Simulation summary

Q: What does r2SCAN + spin-orbit coupling give for Mg2Ir5AlB2 in P4/mbm (remark: The undoped crystal's own electrons and holes change the coefficient by 10 μV/K or more up to 10²¹ per cm³ at 300 K, up to 10²¹ at 600 K and up to 10²¹ at 900 K, and the second set's often at heavier doping and lower temperature too. Those values hang on the overlap, and on giving electrons and holes the same relaxation time. r2SCAN can close a real gap)?
A: The intrinsic Seebeck coefficient at room temperature is 6 μV/K.